First-principles data

1. tetragonal Be$_4$CdTe$_5$ (I$\bar{4}$): r2SCAN+rVV10 ΔE$_f$ -0.45 eV per atom
2. rhombohedral Bi$_3$Te$_4$ (R$\bar{3}$m): vdW-DF-cx ΔE$_f$ -0.16 eV per atom